At the DFT-HSE06 level, ScTlF6 (R-3, No. 148) (remark: doubtful: it relaxed to a cell whose proportions differ from the given one's by over 8%) shows a computed band gap of 6.25 eV.
At the MACE-MPA-0 (machine-learned potential) level, USbS (I4/mmm) shows a lowest optical phonon at the zone centre (negative if imaginary) of 56.12 cm⁻¹.
At the DFT-r2SCAN level, InNiY (C2/m, No. 12) shows a density of states within about 0.2 eV of the Fermi level of 0.608 states/eV per atom, a shear modulus (Hill average) of 36.03 GPa, a Young's modulus (Hill average) of 94.16 GPa, a Poisson's ratio (Hill average) of 0.306, a longitudinal speed of sound in a polycrystal of 4.290 km/s and a transverse speed of sound in a polycrystal of 2.266 km/s.
At the DFT-HSE06 level, SbGa2NAs2 (Imm2, No. 44) shows a density of states within about 0.2 eV of the Fermi level of 0.216 states/eV per atom.
According to DFT (LDA), Mo2CrO8 (P-3m1, No. 164) (lattice fixed to that of WMo2O8) has a net magnetic moment of 0.18 μB/atom.
According to mBEEF, Sc4CoPd2Zn (R-3m) has a computed band gap of 0.00 eV.
According to rev-vdW-DF2, Sn5Se6 (R-3m, No. 166) (biaxially strained by +2% in the (0001) plane) has a volume of 27.1 Å³/atom.
According to DFT-r2SCAN, AuCo4Ta (F-43m, No. 216) (spin-paired calculation) has a computed band gap of 0.00 eV.